First-principles data

At the HSE06 level, Pt3Cd in Pm-3m ((001) plane strained biaxially by +1.6%, remaining dimensions unchanged) shows an electronic density of states near the Fermi level (within about 0.2 eV) of 0.760 states/eV per atom, a ⟨v_F⟩ of 5.198 10⁵ m/s, an E(ε) − E(0) of 10.82 meV atom⁻¹ and an average in-plane stress (tensile positive) of 6.374 GPa. According to Hartree-Fock, SnGe3Si6 in Imm2 (-3% biaxial strain in the (100) plane) has a calculated energy band gap of 5.42 eV. According to TASK, CoAg2SnSe4 in I-4 (remark: not the ground state) has a highest spin magnetic moment among all atomic sites of 2.363 Bohr magnetons. At the r²SCAN+rVV10 level, Nb2Co in I4/mcm shows a V/N of 15.3 Å³ per atom. At the r2SCAN level, SrCaPt3Zn in R3m (under an applied pressure of 20 GPa) shows an electronic density of states near the Fermi level (within about 0.2 eV) of 0.236 states/eV per atom. At the SevenNet-0 (machine-learned potential) level, CaNiSi3 in I4mm (remark: without LO-TO splitting) shows a top zone-centre optical mode of 353 cm⁻¹. According to r²SCAN+rVV10, Nb2Sn in Cmmm (on the lattice of Hf2Sn) has an electronic density of states near the Fermi level (within about 0.2 eV) of 0.620 states/eV per atom. According to PBEsol, Mg2LaSi2 in P4/mmm has a room-temperature resistivity of 18.6 uOhm cm. According to WC, HfAu in P4/nmm (on the lattice of TaAu) (remark: doubtful) has a ⟨v_F⟩ of 3.894 10⁵ m/s. At the HSE06 level, Nb2Fe in P-3m1 (remark: doubtful: a missing or small moment may come from starting with too little spin, or none) shows a ΔE_f of 0.37 eV per atom. At the SOGGA11-X level, MnHgCl2 in C2/m (+1.6% biaxial strain in the (010) plane) shows a magnetization M of 0.00 Bohr magnetons per atom. According to r2SCAN, CsIBr2 in P63/mmc has an effective mass of electrons of 1.20 mₑ.